CH<sub>3</sub>CHNCH<sub>3</sub> on the (10-11) surface of ruthenium was studied in optB88-vdW//rev-vdW-DF2 (remark: the same calculation in rev-vdW-DF2 missed its lab check on binding energies), where its harmonic free energy of adsorption at 10 Pa (200 °C) equals -0.78 eV, its harmonic free energy of adsorption at 10 Pa (300 °C) equals -0.49 eV and its harmonic free energy of adsorption at 10 Pa (400 °C) equals -0.20 eV.